Computed values

tetragonal Si2C in P43212, No. 96; r2SCANh; ΔEf 0.3 eV/atom
SrTi2O5 in Cmmm; DFT-r2SCAN; ΔEf -3.3 eV/atom
orthorhombic barium zinc selenide (BaZn2Se3) in Pmn21, No. 31; r2SCAN+rVV10; ΔEf -1.2 eV/atom
Cd2Zn3InGa4As5S5 in Pmm2; DFT-r2SCAN; ΔEf -0.6 eV/atom